1. amorphous InGaZnO4 (a-InGaZnO4), In atom (neighbours O at 2.04, 2.04, 2.14, 2.15 and 2.31 Å; nearest metal Ga at 2.84 Å; 2.7 Å from the defect) at interstitial H (charge +1; as a hydroxyl; nearest metals Ga at 2.4 Å, Ga at 2.6 Å, In at 2.7 Å, In at 2.8 Å and In at 2.8 Å): LAK ΔSCF on r²SCAN geometries (remark: not checked against measurements; a learned potential made the glass; without the cell's charged background, about 0.2 eV higher per unit of positive charge) EB(In 3d) − ⟨EB(In 3d, defect-free film)⟩ 0.63 eV